monoclinic HfO2, Ag_Hf
functional: DD-RSH-CAM
off-centre displacement of the Ag atom at charge +1: 0.64 Å